Computed values

We ran PBE on RbFeTe2 in C2/c (on the lattice of KFeTe2) and found that its average nearest-neighbor distance is 2.806 Å and its mean Rb-site bond distance (CN = 8) is 3.740 Å.
We ran r²SCAN on ordered Cd0.5Hg0.5Se0.5Te0.5 in P3m1, No. 156 ([0001]–[11-20] shear strain: +2.25%) and found that its average nearest-neighbor distance is 2.711 Å, its minimum distance from Cd to its nearest neighbors is 2.658 Å and its distance from cadmium to the furthest atom in its first coordination sphere is 2.808 Å.